DFT results

crystal	space group	system	method	remark	result
N1 Ta1	Fm-3m	shear plane (110), shear direction [1-10], remaining stresses zero	DFT-r2SCAN	in r2SCAN the structure is unstable, or nearly so, even before it's strained	small-strain shear modulus 313 GPa
the gas-phase dissociative electron attachment e⁻ + SiFCl2Br → SiCl2Br + F⁻	-	-	r2SCAN-D4//ωB97X-D3(BJ)	not checked against measurements	thermodynamic threshold energy at 0 K 3.07 eV
initially bare RuAl(110), after adsorbing 12.0 N per nm²	-	1.00 nm² cell	RPBE//r2SCAN+rVV10	a rebuilt layer, which a real surface needn't reach; r2SCAN+rVV10 missed its lab check on level shifts; r2SCAN+rVV10's magnetism here may be an artefact	surface work function 4.54 eV; ΔΦ relative to the unmodified surface -0.04 eV
6-atom Cu cluster on bare Si0.5Ge0.5(100), with buckled dimers (p(2×2))	-	before reaction with the surface	DFT-PBEsol	the same calculation in r2SCAN+rVV10 missed its lab check; an atom lies within the surface	energy of the heaped or upright form less the flat-lying form 0.05 eV
one tin atom incorporated on the iridium sublattice of IrAl at 0.3 Å below the Al/Ir-terminated (110) face	-	-	RPBE on rescaled rev-vdW-DF2 geometries	the same calculation in rev-vdW-DF2 missed its lab check on pure metals	substitution energy referenced to solid α-Sn and solid Ir 0.80 eV; energy of segregation from the corresponding site 4.4 Å deep to this site (negative if favorable) -3.20 eV
Si	-	divacancy (V2), charge +1, spin 1/2, about C2h symmetry, nucleus: Si with 3 Si at 2.36 to 2.44 Å, 3.7 Å from the atom with the most spin, mean of 4 alike	r2SCAN on HSE06 geometries	the ground state is unsure; not the lowest state that a search found; the isotropic part lacks core polarization	isotropic part of the ²⁹Si hyperfine tensor -32.5 MHz; anisotropic part b of the silicon-29 hyperfine interaction (where A∥ = a + 2b) 1.50 MHz
vacant O site in amorphous In–Ga–Zn oxide (In:Ga:Zn = 2:1:2)	-	161-atom supercell, sample 4, EF at the CBM, referenced to ½O2	HSE06 (relaxed in HSE06)	a learned potential made the glass; not checked against measurements	formation energy of the most favorable site in the 0 charge state 2.21 eV
an antiparallel bilayer of PtSe2 in AbC AcB stacking	-	at -2% biaxial strain, sites lettered from the bottom, anions in capitals	optB86b-vdW	not checked against measurements; sensitive to the choice of valence shells	interlayer separation measured between the facing planes of atoms 2.891 angstrom
amorphous InGaZnO4	-	O atom (bonded to 1 In, 1 Ga and 1 Zn; 4.00 Å from the defect) at an O vacancy (charge 0; the missing O was bonded to 2 In, 1 Ga and 1 Zn; nearest metals In at 1.8 Å, Zn at 1.9 Å, Ga at 2.2 Å, In at 2.7 Å and Zn at 3.2 Å)	HSE06 on r2SCAN geometries	such values missed their lab check; a learned potential made the glass	¹⁷O NMR quadrupolar coupling parameter C_Q 4.48 MHz
gas-phase reaction tmeda → CH3N(CH3)CHCH2 + HN(CH3)2	-	tmeda: tetramethylethylenediamine	RPBE//PBE0-D3(BJ)	the same calculation in ωB97M-V missed its lab check on main-group barriers	enthalpy of activation at 298 K for a single step 235.8 kJ mol⁻¹
polar Pca2₁ orthorhombic HfO2	-	(101) film at 0% in-plane biaxial strain, single-domain switching, polar and nonpolar (spacer) layers trading places	DFT (LDA)	not checked against measurements	polarisation switching barrier 99.7 meV per formula unit; Ps = ΔP/2 along the c axis 56.8 μC/cm2
extra ruthenium atom in amorphous hydrogenated silicon carbide (a-SiC:H) with H content of 42%	-	in the +1 charge state, mean over the most stable site of each cell	DFT-r2SCAN	the glass is a bond-switching model	net magnetic moment (spin) 1 μB